ferroelectric orthorhombic hafnium(IV) oxide, Ti replacing Hf neighboring an O vacancy, charge -2, spin 1, on the O site with 4 Hf at a mean 2.18 Å, about C1 symmetry, nucleus: O with 2 Hf at 2.04 Å and 1 Ti at 2.19 Å, 2.19 Å from the atom with the most spin by r2SCAN on HSE06 geometries (remark: the electron may be partly the host's own; the sign means little, as η is near 1) → oxygen-17 quadrupole coupling constant (QCC) -1.22 MHz
monoclinic zirconium(IV) oxide (P2$_1$/c), Ti replacing Zr neighboring an O vacancy, charge -1, spin 1/2, on the O site with 3 Zr at a mean 2.09 Å, about C1 symmetry, nucleus: O with 3 Zr at 2.11 to 2.22 Å and 1 Ti at 2.22 Å, 2.22 Å from the atom with the most spin by r2SCAN on HSE06 geometries → oxygen-17 quadrupole coupling constant (QCC) -0.67 MHz, spin density integrated over the atom's Voronoi cell 0.023 electrons
sapphire (aluminum(III) oxide), Y replacing Al neighboring Zr replacing Al, charge 0, spin 1/2, about C3 symmetry, nucleus: O with 3 Al at 1.83 to 1.98 Å and 1 Zr at 2.05 Å, 2.05 Å from the atom with the most spin, mean of 3 alike by DD-PBE0 on HSE06 geometries (remark: the sign means little, as η is near 1) → oxygen-17 quadrupole coupling constant (QCC) 2.65 MHz
low quartz (silicon(IV) oxide), Ge replacing Si neighboring an interstitial Cu atom, charge +2, spin 1/2, about C1 symmetry, nucleus: O with 2 Si at 1.63 to 1.66 Å, 2.46 Å from the atom with the most spin by r2SCAN on HSE06 geometries → oxygen-17 quadrupole coupling constant (QCC) -4.55 MHz, spin density integrated over the atom's Voronoi cell 0.018 electrons